Crystal; Symmetry; Case; Functional; Result
TaLaBa2O6; R-3, No. 148; -0.75% uniaxial strain along [1-100]; PBEsol; "energy relative to the unstrained structure -0.833 meV per atom; uniaxial stress (+ tensile, − compressive) 0.375 GPa"
L21 AlCo2Ta; -; +2% biaxial strain in the (110) plane; EAM (force field); "energy relative to the unstrained structure 5.470 meV per atom; average in-plane stress (σxx + σyy)/2 (tensile > 0) 2.962 GPa"
Hg3MgS4; R3m, No. 160; +4.5% biaxial strain in the (11-20) plane; LDA; "energy relative to the unstrained structure 23.95 meV per atom; average in-plane stress (σxx + σyy)/2 (tensile > 0) 3.683 GPa"
BaSrHfS4; Cmmm; -0.5% biaxial strain in the (001) plane; r²SCAN+SOC; "energy relative to the unstrained structure 0.468 meV per atom; average in-plane stress (σxx + σyy)/2 (tensile > 0) -0.565 GPa"